First-principles data

| Compound | Symmetry | System | Method | Remark | Result |
|---|---|---|---|---|---|
| VNbCSn | P-6m2 | neutral vanadium vacancy, periodic cell with 32 atoms | TM | - | DOS within ~0.4 eV of EF 0.621 states/eV per atom |
| V2Mo7 | P-3m1 | neutral V vacancy, 36-atom cell | GGA-PBEsol | - | DOS within ~0.4 eV of EF 0.674 states/eV per atom |
| Hf3S3Se2Te | P3m1 | Sb substituting for Te, 1 in 4 | rVV10 | - | DOS within ~0.4 eV of EF 0.208 states/eV per atom |
| Zr2Ni2GeSb | Fdd2 | Hf-for-Zr substitution, 1 of 8 replaced | r²SCAN | - | DOS within ~0.4 eV of EF 0.385 states/eV per atom |
| Ta-Fe-Co compound TaFeCo4 | F-43m | - | vdW-DF-cx | - | DOS within ~0.4 eV of EF 1.339 states/eV per atom; spin polarization around the Fermi energy -54.28 %; largest local magnetic moment (spin contribution) 2.665 μB |
| MgPd7As2Te2 | I4/mmm | Se-for-Te substitution, 1 of 4 replaced | HSE | - | DOS within ~0.4 eV of EF 0.325 states/eV per atom |
| Mg-Ag-Zn compound MgAg3Zn3 | P63/m | - | r²SCAN+D4 | - | DOS within ~0.4 eV of EF 0.247 states/eV per atom |
| Ca2Rh4AlSi3 (calcium rhodium aluminum silicide) | C222 | - | GGA-PBEsol | doubtful: it relaxed to a cell whose proportions differ from the given one's by over 8% | DOS within ~0.4 eV of EF 0.448 states/eV per atom |